Computed values

slab model of the monoclinic Hf₀.₅Zr₀.₅O₂ (010) surface (P21/c, free-standing, 6 cation layers), layer-by-layer Hf/Zr alternation, 2 O-to-NH substitution(s) per surface in a 27 Å² cell; r²SCAN+rVV10 (remark: not checked against measurements); avg. bond length of surface O (CN = 4) 2.24 Å; average q_Bader of surface O bound to 4 cations -1.38 e
free-standing (111) slab of polar orthorhombic (Pca21) HfO₂ with 5 cation layers, polarization along c, NH substituted for O on both surfaces, 2 per surface per 45 Å² cell; r²SCAN+rVV10 (remark: not checked against measurements); average bond length of 4-fold coordinated O at the negative polar surface 2.17 Å; average partial charge (Bader) of O with cation coordination number 4 at the negative polar surface -1.33 e
free-standing (111) slab of polar orthorhombic (Pca21) ZrO₂ with 5 cation layers, polarization along c, 1 F⁻ adsorbed on the positive surface and 1 O replaced by F on the negative surface per 46 Å² cell; r²SCAN+rVV10 (remark: not checked against measurements); average bond length of 4-fold coordinated O at the negative polar surface 2.19 Å; average partial charge (Bader) of O with cation coordination number 4 at the negative polar surface -1.34 e
a free-standing (110) film of 12 cation layers cut from rock salt (Fm-3m) ZnO, bare; r²SCAN+rVV10 (remark: not checked against measurements); avg. bond length of surface O (CN = 4) 2.08 Å; average q_Bader of surface O bound to 4 cations -1.23 e